First-principles data

[transition-state theory on r2SCAN+rVV10 (no better than guessing on published processes)] bare Ru(0001) vs. a-SiO2 (4.1 OH/nm²), initial uptake of tricarbonyl(1,3-cyclohexadiene)ruthenium after the inhibitor butanal (100 Pa; a full layer wherever it stays), precursor gas at 10 Pa (remark: this method missed its lab check on sticking probabilities; first steps on ideal surfaces, not a film's selectivity; one patch of a glass that a learned potential made; the limits are for a further step that takes 1 s or no time; the slab has a lower form; this approach missed its lab check on selectivity; uptake on Ru(0001) may be too high; uptake on SiO2 may be too low): lower limit of log10 of the uptake-rate ratio Ru(0001)/SiO2 at 150 °C = -9.2, lower limit of log10 of the uptake-rate ratio Ru(0001)/SiO2 at 250 °C = -7.9, lower limit of log10 of the uptake-rate ratio Ru(0001)/SiO2 at 350 °C = -7.0, maximum log10 ratio of uptake rates, Ru(0001) over SiO2, at 150 °C (upper bound) = -1.4, maximum log10 ratio of uptake rates, Ru(0001) over SiO2, at 250 °C (upper bound) = 0.8, maximum log10 ratio of uptake rates, Ru(0001) over SiO2, at 350 °C (upper bound) = 0.1